Simulation summary

Formula	Space group	Case	Method	Result
In₄P₃As	Pmm2	S_{As} center, substitution level 1/4	r²SCAN	lattice constant a 4.213 Å; lattice constant b 8.439 Å; lattice constant c 5.974 Å; mean distance from the doped site to its 4 nearest neighbours 2.648 Å; change in volume per atom 0.523 %
FrRbCu₂Te₂	Cm	-	HSE	lattice constant a 14.55 Å; lattice constant b 4.440 Å; lattice constant c 6.797 Å
Ca₂Pt₄CuGe₃	P4̄m2	-	r²SCAN	lattice constant a 4.164 Å; lattice constant c 10.53 Å
layered lithium niobite	-	Mg_{Nb} center, substitution level 1/8	r²SCAN	lattice constant a 2.911 Å; lattice constant c 10.35 Å; mean distance from the doped site to its 6 nearest neighbours 2.113 Å; change in volume per atom -0.098 %